Computed values

[DFT-r2SCAN] amorphous In-Ga-Zn oxide (In:Ga:Zn = 1:3:2), O atom (bonded to 2 Ga and 2 Zn; 2.76 Å from the defect) at an O vacancy holding one H (charge +1; as H on metal; the missing O was bonded to 1 In and 2 Ga; nearest metals Ga at 1.8 Å, In at 2.1 Å, Ga at 2.8 Å, Ga at 3.2 Å and Ga at 3.2 Å) (remark: such values missed their lab check; a learned potential made the glass): ¹⁷O NMR quadrupolar coupling parameter C_Q = -2.25 MHz, electric field gradient asymmetry parameter = 0.79
[harmonic transition-state theory on optB88-vdW//rev-vdW-DF2] the reaction MoO2Cl* → MoOCl* + O* on Mo(110) precovered with 8.0 O per nm², 1.12 nm² cell (remark: the same calculation in rev-vdW-DF2 missed its lab check on clean surfaces' barriers; the barrier may be too high, as the path starts above the reactants' lowest state; the saddle has no imaginary mode on a rigid slab; the layer rearranges into a higher form than its reference, and a lower one may exist): lg(k_rev/s⁻¹) at 300 °C, site-normalised, unit coverages = 6.6
[DD-PBE0 on r²SCAN geometries] an extra Cd atom in amorphous Al2O3, charge +1, Fermi level at mid-gap, mean over cells' lowest sites (remark: not checked against measurements; a learned potential made the glass): dissolution energy with respect to a free Cd atom = 0.74 eV
[CCSD(T)//ωB97X-D3(BJ)] the gas-phase dissociative electron attachment e⁻ + Si(SiCl3)Cl2 → SiCl2⁻ + SiCl3 (remark: not checked against measurements): 0 K thermochemical threshold energy = 0.37 eV